Crystal  System  Theory  Remark  Gain of s electrons in the atom's sphere (relative to the same atom without the defect)
amorphous Ga₂O₃  Ga atom (with a share of the trapped electrons; neighbours O at 1.88, 1.88 and 1.94 Å; nearest metal Ga at 2.46 Å; 1.31 Å from the defect) at an O vacancy holding one H (charge -1; as H on metal; the missing O was bonded to 3 Ga; nearest metals Ga at 1.3 Å, Ga at 1.8 Å, Ga at 2.5 Å, Ga at 3.0 Å and Ga at 3.1 Å)  r2SCAN  a learned potential made the glass; metals trap two of the electrons, and in HSE06 such forms are almost never as stable as charge +1  0.13